DFT results

Formula, Symmetry, System, Method, Result
Cs2NaInH6, Fm-3m, at 3 GPa, evGW@r²SCAN, calculated Eg^dir 4.370 eV
tetragonal YTi₂N₃, "I4/mmm, No. 139", -, revTPSS, average DOS within approximately ±0.2 eV of the Fermi level 0.404 states/eV per atom
rhombohedral BaIrNiCu, "R3m, No. 160", (0001) in-plane biaxial strain of +0.8%, PET-OMat-S (machine-learned potential), energy relative to the unstrained structure 2.086 meV atom⁻¹; half-trace of the in-plane stress tensor (compression negative) 1.953 GPa
cubic Cs₂MgPbCl₆, "Fm-3m, No. 225", -, DFT-HSE06, calculated Eg 4.78 eV
Sc2Rh2TeS, P-4m2, -, HSE12, calculated Eg 0.63 eV
ScGaAl2N4, P3m1, -, WC, calculated Eg^dir 3.042 eV
Co2AsPO8, P-1, -, HSE06+D3(BJ), bulk elastic modulus 98 GPa
triclinic Na₂YAuI₅Br, "P1, No. 1", -, PET-OMat-S (machine-learned potential), bulk elastic modulus 11 GPa